Computed values

crystal, case, method, remark, result
H-terminated Si(110) except at the reaction site, "reaction CH3* + H* → CH4(g) (recombinative desorption) at two top atoms that surface each other across a trough (Si-CH3 and Si-H), 1.25 nm² cell", transition-state theory on HSE06-D3(BJ)//r²SCAN+rVV10, r2SCAN+rVV10 missed its lab check on barriers, log10 of the rate constant in s⁻¹ from the start of the path at 400 °C -8.4; log10 of the rate constant in s⁻¹ from the start of the path at 600 °C -3.4; log10 of the rate constant in s⁻¹ from the start of the path at 800 °C -0.2; log10 of the rate constant in s⁻¹ from the start of the path at 1000 °C 1.9
α-cristobalite SiO2(101) surface with a single-silanol density of 4.9 nm⁻², "reaction O-Ru(EtCp)* + N2H4 → O-Ru(NHNH2)* + EtCpH (co-reactant's ligand exchange; following O-H* + Ru(EtCp)(dmpd) → O-Ru(EtCp)* + Hdmpd; the grafted Ru is bonded to one O and one OH of the surface; dmpd = 2,4-dimethylpentadienyl), 1.63 nm² cell", transition-state theory on r²SCAN+rVV10, this method missed its lab check on barriers; a spin crossing wasn't calculated; the products lie above the transition state; the reference surface relaxed to a lower form, log10 of the rate constant in s⁻¹ from the adsorbed state at 100 °C -8.3; log10 of the rate constant in s⁻¹ from the adsorbed state at 200 °C -4.0; log10 of the rate constant in s⁻¹ from the adsorbed state at 300 °C -1.2; log10 of the rate constant in s⁻¹ from the adsorbed state at 400 °C 0.8
otherwise clean Si(001)-(2×1) with a Ge top layer, "reaction SiH3* → SiH2* + H* (decomposition of an adsorbed fragment; the group's H moves to a surface Ge atom that is three or more bonds from its site, and its Si atom bonds to a surface Ge atom that is two bonds from its site) at the two atoms of one dimer (Ge-SiH3 and Ge-H), 2.36 nm² cell", transition-state theory on HSE06-D3(BJ)//r²SCAN+rVV10, "r2SCAN+rVV10 missed its lab check on barriers; a state with two lone dangling bonds may have a lower, spin-polarized form", "log k (base 10, s⁻¹), 400 °C 1.2; log k (base 10, s⁻¹), 600 °C 3.6; log k (base 10, s⁻¹), 800 °C 5.2; log k (base 10, s⁻¹), 1000 °C 6.2"